DFT results

Calculations on SrAu₂In₂ (Pnma) with DFT-r2SCAN yield a reflectance at a wavelength of 450 nm of 50 %, a reflectance at a wavelength of 550 nm of 65 %, a reflectance at a wavelength of 633 nm of 70 % and a reflectance at a wavelength of 650 nm of 70 %.
With DFT-r2SCAN, we obtain for Nb₄Rh₅In (P4/mmm) a reflectance at a wavelength of 450 nm of 58 %, a reflectance at a wavelength of 550 nm of 62 %, a reflectance at a wavelength of 633 nm of 62 % and a reflectance at a wavelength of 650 nm of 61 %.
With DFT-r2SCAN, we obtain for Y₅NiRh₄ (P4/mmm) a reflectance at a wavelength of 450 nm of 35 %, a reflectance at a wavelength of 550 nm of 41 %, a reflectance at a wavelength of 633 nm of 53 % and a reflectance at a wavelength of 650 nm of 56 %.
With DFT-r2SCAN, we obtain for Ni6AlSi (P4/mmm) a reflectance at a wavelength of 450 nm of 56 %, a reflectance at a wavelength of 550 nm of 61 %, a reflectance at a wavelength of 633 nm of 64 % and a reflectance at a wavelength of 650 nm of 65 %.
With DFT-r2SCAN, we obtain for Ca₃InAl (Cmcm) a reflectance at a wavelength of 450 nm of 51 %, a reflectance at a wavelength of 550 nm of 58 %, a reflectance at a wavelength of 633 nm of 65 % and a reflectance at a wavelength of 650 nm of 65 %.
With DFT-r2SCAN, we obtain for NiCu₄Zn₅ (P4/mmm) a reflectance at a wavelength of 450 nm of 39 %, a reflectance at a wavelength of 550 nm of 74 %, a reflectance at a wavelength of 633 nm of 84 % and a reflectance at a wavelength of 650 nm of 85 %.
Calculations on Ti₂TaAg (P4/mmm) with DFT-r2SCAN yield a reflectance at a wavelength of 450 nm of 55 %, a reflectance at a wavelength of 550 nm of 60 %, a reflectance at a wavelength of 633 nm of 64 % and a reflectance at a wavelength of 650 nm of 65 %.
With DFT-r2SCAN, we obtain for Hf₅Co₂Au (I4/mcm) a reflectance at a wavelength of 450 nm of 50 %, a reflectance at a wavelength of 550 nm of 54 %, a reflectance at a wavelength of 633 nm of 58 % and a reflectance at a wavelength of 650 nm of 58 %.